With DFT (PBEsol), we obtain for the (100) surface of LaFeSi (P4/nmm) (12.1 Å film) (remark: doubtful) a density of states within about 0.2 eV of the Fermi level of 1.174 states/eV per atom. With WC, we obtain for the (10-10) surface of AuCuSn2 (P-3m1) (3.7 Å film) a density of states within about 0.2 eV of the Fermi level of 0.567 states/eV per atom. Calculations on the (11-20) surface of HfZrN2 (P-6m2) (6.3 Å film) with vdW-DF-cx yield a density of states within about 0.2 eV of the Fermi level of 0.562 states/eV per atom. With LDA (VWN), we obtain for the (010) surface of B27-BTi (9.1 Å film) a density of states within about 0.2 eV of the Fermi level of 0.627 states/eV per atom. With DFT (PBE), we obtain for Sn3CGe2 (P3m1) (remark: doubtful) a density of states within about 0.2 eV of the Fermi level of 0.115 states/eV per atom. With DFT (r2SCAN), we obtain for the (10-10) surface of MoN (P63/mmc) (5.0 Å film) a density of states within about 0.2 eV of the Fermi level of 0.446 states/eV per atom. With DFT (LDA), we obtain for the (010) surface of CoNi2Al3 (P21/m) (6.0 Å film) a density of states within about 0.2 eV of the Fermi level of 0.578 states/eV per atom. Calculations on a (11-20) film of MnSb (about 8 Å thick, with Ti for the outermost Mn) with DFT (PBE) yield a density of states within about 0.2 eV of the Fermi level of 0.822 states/eV per atom, a spin polarisation near the Fermi level of 44.22 % and a largest spin moment on one atom of 2.941 μB. Calculations on the (110) surface of C49 HfSi2 (Cmcm) (3.6 Å film) with DFT (r2SCAN) (remark: doubtful) yield a density of states within about 0.2 eV of the Fermi level of 0.570 states/eV per atom. Calculations on the (110) surface of CrN2Ti (P4/mmm) (8.4 Å film) with DFT (r2SCAN) yield a density of states within about 0.2 eV of the Fermi level of 0.287 states/eV per atom, a spin polarisation near the Fermi level of 15.91 % and a largest spin moment on one atom of 2.975 μB. Calculations on the (10-10) surface of MnNiTe2 (P-3m1) (10.5 Å film) with WC yield a density of states within about 0.2 eV of the Fermi level of 0.555 states/eV per atom, a spin polarisation near the Fermi level of 19.23 % and a largest spin moment on one atom of 4.089 μB. Calculations on the (100) surface of BaNi2P2 (I4/mmm) (7.9 Å film) with vdW-DF-C09 yield a density of states within about 0.2 eV of the Fermi level of 0.851 states/eV per atom. With SCC-DFTB (tight binding), we obtain for the (0001) surface of hcp Ag (P63/mmc) (12.0 Å film) a density of states within about 0.2 eV of the Fermi level of 0.364 states/eV per atom. With DFT (PBEsol), we obtain for 1T-NiTe2 (P-3m1) a density of states within about 0.2 eV of the Fermi level of 0.532 states/eV per atom and a mean Fermi velocity of 6.141 10⁵ m/s. With r²SCAN+D3(BJ), we obtain for rock salt LaSe (Fm-3m) a density of states within about 0.2 eV of the Fermi level of 0.594 states/eV per atom and a mean Fermi velocity of 6.940 10⁵ m/s. With DFT (r2SCAN), we obtain for the (010) surface of Al2GaInSeTe3 (Immm) (14.6 Å film) a density of states within about 0.2 eV of the Fermi level of 0.419 states/eV per atom. Calculations on the (100) surface of CoFePd (I4mm) (4.3 Å film) with DFT (PBE) yield a density of states within about 0.2 eV of the Fermi level of 0.936 states/eV per atom, a spin polarisation near the Fermi level of -65.64 % and a largest spin moment on one atom of 2.959 μB. Calculations on the (10-10) surface of MnNb (R-3m) (6.0 Å film) with DFT (PBE) (remark: doubtful) yield a density of states within about 0.2 eV of the Fermi level of 1.249 states/eV per atom. With DFT (LDA), we obtain for a two-dimensional (2D) nanosheet of HfSeTe (P3m1) (4 layers) a density of states within about 0.2 eV of the Fermi level of 0.231 states/eV per atom. Calculations on a thin (100)-oriented layer of Au2CuPt3 (about 9 Å thick (on the ordered crystal's own axes), with In for the outermost Au) with DFT (PBEsol) (remark: doubtful) yield a density of states within about 0.2 eV of the Fermi level of 0.575 states/eV per atom. Calculations on the (101) surface of tetragonal Ge2Mo (6.2 Å film) with DFT (PBE) yield a density of states within about 0.2 eV of the Fermi level of 0.776 states/eV per atom. Calculations on Al2CoCu (P4/mmm) with RPBE yield a density of states within about 0.2 eV of the Fermi level of 0.465 states/eV per atom and a mean Fermi velocity of 4.477 10⁵ m/s. Calculations on a thin (100)-oriented layer of MgSn (about 11 Å thick (on the ordered crystal's own axes), with Ag for the outermost Mg) with DFT (LDA) (remark: doubtful) yield a density of states within about 0.2 eV of the Fermi level of 0.366 states/eV per atom. Calculations on the (101) surface of PtSi4 (P4/nbm) (7.3 Å film) with DFT (PBE) yield a density of states within about 0.2 eV of the Fermi level of 0.314 states/eV per atom.